DFT results

| Compound | Space group | Functional | Calculated band gap [eV] | observed |
|---|---|---|---|---|
| KIO2F2 | Pca2_1, orthorhombic | HSE | 5.71 | - |
| LaZrTa3O11 | C2 | HSE | 4.96 | - |
| calcite-type InBO3 | R-3c | HSE | 4.79 | band gap 5.3 eV (calcite type, powder) |
| double perovskite MgLa2GeO6 | - | HSE | 6.00 | - |
| AgAsO2 | P2_1, monoclinic | HSE | 3.55 | - |
| Sr2O(CN2) | R-3m | r²SCAN | 4.06 | - |
| CoTiO3 | R3c | r2SCAN+U | 2.56 | CoTiO3 (R-3): band gap 2.2 eV |
| Y2CTe | R-3m, rhombohedral | HSE | 0.00 | - |